First-principles data

gas-phase protolysis Pt(CH3)CpCl2 + HCl → PtCpCl3 + CH4 | ωB97X-D3(BJ) | Pt-Cl distance (new bond in the first product) 2.30 Å | Pt-Cl Mayer bond order (new bond in the first product) 0.83 | Hirshfeld charge on the Pt in the first product 0.52 e | H-C distance (new bond in the second product) 1.10 Å | H-C Mayer bond order (new bond in the second product) 1.00